Task: estimate the optB88-vdW result for ZnAl4As4Se [R3m].
Answer: computed E_gap 1.52 eV

Q: What does PBEsol give for TiMo2Nb3C3 [R3]?
A: The density of states within about 0.2 eV of the Fermi energy is 0.459 states/eV per atom, the G_Hill is 114.3 GPa, the Young's modulus (Voigt–Reuss–Hill average) is 295.6 GPa, the stiffness matrix element C11 is 449.9 GPa, the stiffness matrix element C12 is 129.8 GPa and the stiffness matrix element C13 is 136.6 GPa.

Task: estimate the PBEsol result for K2SnSTe2 [P3m1].
Answer: V/N 31.6 A^3/atom

Q: What does CAM-B3LYP give for Rb2CdZnF6 [Fm-3m]?
A: The G_Hill is 31.70 GPa, the Young's modulus (Voigt–Reuss–Hill average) is 82.97 GPa, the stiffness matrix element C11 is 123.0 GPa, the stiffness matrix element C12 is 47.03 GPa, the stiffness matrix element C44 is 28.08 GPa and the Hill-averaged Poisson ratio is 0.309.